DFT results

Q: What does HSE06 give for Al at an interstitial site in Bi3SbTe6 (R-3m) (chemically ordered alloy) (remark: a lower state may be missing; spin-orbit coupling matters here, and is left out; this method missed its lab check)?
A: The trap level Et − Ev (3+/1+) is 0.35 eV and the trap depth Ec − Et (3+/1+) is 0.33 eV.

Task: estimate the ωB97M-V//ωB97X-D3(BJ) result for the gas-phase dissociation SnCl3(SMe) → SnCl2(SMe) + Cl (remark: not checked against measurements).
Answer: BDE(0 K) 3.59 eV

Q: What does r2SCAN+rVV10 give for an isolated P atom on suspended pristine monolayer h-BN (saddle-point configuration for penetration) (remark: bonds of the sheet break open; the guest pulls one of the sheet's atoms from its place)?
A: The calculated Γ–Γ electronic gap with 72 membrane atoms per supercell is 0.90 eV.

Task: estimate the LAK + Boltzmann transport result for Al-terminated θ-CuAl2(110) with 8.0 C atoms per nm², deposited at random and annealed (mean of 2 samples, cut with its top layer 1.35 Å above the next (Al) layer, termination variant 1, 163 Å² surface cell) (remark: the same calculation in r2SCAN missed its lab check on pure metals).
Answer: 1 - p (0 for a specular surface) 0.886, surface-scattering contribution to the resistivity–thickness product per surface, thick-film limit, averaged over current directions 11.90 μΩ cm nm, dρ/d(1/t) per surface in the thick-film limit, J ∥ [001] 10.83 μΩ cm nm and dρ/d(1/t) per surface in the thick-film limit, J ∥ [1-10] 12.97 μΩ cm nm

Task: estimate the r2SCAN result for an O atom (bonded to 1 Ga and 2 Zn; 3.33 Å from the defect) at interstitial H (charge +1; as a hydroxyl; nearest metals Ga at 2.4 Å, Zn at 2.5 Å, Zn at 2.7 Å, Zn at 2.7 Å and Zn at 3.2 Å) in low-density a-InGaZnO4 (ρ = 4.75 g/cm³) (remark: such values missed their lab check; a learned potential made the glass).
Answer: C_Q(¹⁷O) 5.55 MHz and electric field gradient asymmetry parameter 0.45

Q: What does r2SCAN give for the (110) antiphase boundary in gallium antimonide (GaSb) (F-43m) (remark: not checked against measurements)?
A: The planar fault energy is 197 mJ/m².

Q: What does transition-state theory on HSE06-D3(BJ)//r2SCAN+rVV10 give for the reaction Mo(CO)6 → Mo(CO)5* + CO at a full inhibitor layer of iodoethane (bound by EtI + H* → C2H5* + HI; 4.5 per nm²) on OH-terminated amorphous Al2O3 (7.2 OH nm⁻²) (1.11 nm² supercell, gas pressure 10 Pa) (remark: not checked against measurements; no saddle was found; one patch of a glass that a learned potential made; the products lie above the transition state; the slab has a lower form; with estimated vibrations)?
A: The log10 of the site-normalized net reaction rate in s⁻¹ at 150 °C, with competing channels neglected is -18.8, the log10 of the site-normalized net reaction rate in s⁻¹ at 250 °C, with competing channels neglected is -15.2 and the log10 of the site-normalized net reaction rate in s⁻¹ at 350 °C, with competing channels neglected is -12.7.

Task: estimate the r2SCAN result for an ordered alloy with Al substituting for 1 of 4 Ga atoms in gallium arsenide (GaAs) (F-43m) (electrically neutral P-43m cell of Ga3AlAs4, shear loading along [11-2] on (111), fully relaxed apart from the imposed shear).
Answer: ε⊥ (normal to the slip plane) at shear strain γ = 21% 0.0 %, ε⊥ (normal to the slip plane) at shear strain γ = 24.5% -0.1 %, ε⊥ (normal to the slip plane) at shear strain γ = 28% -0.3 %, ε⊥ (normal to the slip plane) at shear strain γ = 31.5% -0.6 %, ε⊥ (normal to the slip plane) at shear strain γ = 35% -0.9 % and ε⊥ (normal to the slip plane) at shear strain γ = 38.5% -1.4 %

Task: estimate the r2SCAN result for an H atom (of a hydroxyl; nearest O at 1.002 and 1.64 Å; its O has Ga at 1.87 Å (which has 4 O), Ga at 1.95 Å (5 O)) at interstitial H (charge +1; as a hydroxyl; nearest metals Ga at 2.4 Å, Ga at 2.4 Å, Ga at 2.7 Å, Ga at 2.7 Å and Ga at 2.7 Å) in glassy Ga2O3 (remark: such values missed their lab check, which had only other elements; a learned potential made the glass).
Answer: ²H C_Q 0.184 MHz and electric field gradient asymmetry parameter 0.08

Task: estimate the r2SCAN result for B at an interstitial site in zinc-blende SiGe (ordered alloy, ground-state structure in each charge state) (remark: not checked against measurements).
Answer: V_rel (q = +1, EF = VBM) 0.2 Å^3, relaxation volume of the defect with charge +1, electron chemical potential at the CBM -2.6 Å^3, sensitivity of the defect formation energy to biaxial tensile strain in the (001) plane, charge state +1, electron chemical potential at the VBM -1 meV/%, minimum ∂E_form/∂ε over orientations, uniaxial tension along [110] with lateral relaxation, charge state +1, Fermi level at Ev -8 meV/% and maximum strain derivative of the defect formation energy over orientations, uniaxial tension along [110], charge state +1, Fermi level at the VBM 7 meV/%

Task: estimate the rev-vdW-DF2 result for bond cleavage in Mo(NH)(CO)3* yielding MoN(CO)3* and H* on the Mo/N-terminated (001) facet of β-phase Mo2N (remark: this method puts whole depositions too far uphill).
Answer: surface reaction energy ΔE, each adsorbate in its own cell 0.26 eV

Task: estimate the harmonic transition-state theory on r2SCAN+rVV10//rev-vdW-DF2 result for Ta(CH3)2(NH3)Cl2(ads) → Ta(CH3)(NH3)Cl2(ads) + CH3(ads) on ε-TaN(10-11) (N termination) (remark: the same calculation in rev-vdW-DF2 missed its lab check on barriers).
Answer: log10 of the rate constant of the forward reaction in s⁻¹ at 200 °C 6.6, log10 of the rate constant of the forward reaction in s⁻¹ at 300 °C 7.6, log10 of the rate constant of the forward reaction in s⁻¹ at 400 °C 8.3 and common logarithm of the rate constant of the back reaction in s⁻¹ per site, at 300 °C and unit coverages 0.8